As2 Ca4 S1 (I-42d) | r2SCAN | largest longitudinal e: 0.38 C/m² | largest longitudinal d: 7.9 pC/N | largest shear d: 24.5 pC/N | size of hydrostatic d: 0.0 pC/N | largest longitudinal g: 44.9 mV m/N | largest thickness coupling k2: 1.1 %
Be1 P2 Si1 (I-42d) | r2SCAN | largest longitudinal e: 0.19 C/m² | largest longitudinal d: 1.0 pC/N | largest shear d: 1.9 pC/N | size of hydrostatic d: 0.0 pC/N | largest longitudinal g: 12.0 mV m/N | largest thickness coupling k2: 0.2 %
Ca2CuRh3O8 (Cm) | PBEsol+U | largest longitudinal e: 0.81 C/m² | largest longitudinal d: 40.9 pC/N | largest shear d: 69.2 pC/N | size of hydrostatic d: 8.7 pC/N | largest longitudinal g: 190 mV m/N | largest thickness coupling k2: 3.4 %
ordered In0.2Al0.8Sb (Imm2) | r2SCAN+rVV10 and r2SCAN | largest longitudinal e: 0.10 C/m² | largest longitudinal d: 1.3 pC/N | largest shear d: 2.4 pC/N | size of hydrostatic d: 0.0 pC/N | largest longitudinal g: 11.9 mV m/N | largest thickness coupling k2: 0.1 %
cadmium telluride (CdTe) (P6_422) | r2SCAN+rVV10 and r2SCAN | largest longitudinal e: 0.00 C/m² | largest longitudinal d: 0.0 pC/N | largest shear d: 15.9 pC/N | size of hydrostatic d: 0.0 pC/N | largest longitudinal g: 0.0 mV m/N | largest thickness coupling k2: 0.0 %
ordered AlSb0.5As0.5 (P-4m2) | r2SCAN+rVV10 and r2SCAN | largest longitudinal e: 0.10 C/m² | largest longitudinal d: 1.0 pC/N | largest shear d: 1.8 pC/N | size of hydrostatic d: 0.0 pC/N | largest longitudinal g: 10.4 mV m/N | largest thickness coupling k2: 0.1 %
ordered Ga0.875Al0.125As (F-43m) | r2SCAN | largest longitudinal e: 0.26 C/m² | largest longitudinal d: 2.1 pC/N | largest shear d: 3.7 pC/N | size of hydrostatic d: 0.0 pC/N | largest longitudinal g: 18.4 mV m/N | largest thickness coupling k2: 0.4 %
Ag1 Al2 Cu1 Te4 (I-42m) | r2SCAN+rVV10 and r2SCAN | largest longitudinal e: 0.01 C/m² | largest longitudinal d: 0.2 pC/N | largest shear d: 0.7 pC/N | size of hydrostatic d: 0.0 pC/N | largest longitudinal g: 2.7 mV m/N | largest thickness coupling k2: 0.0 %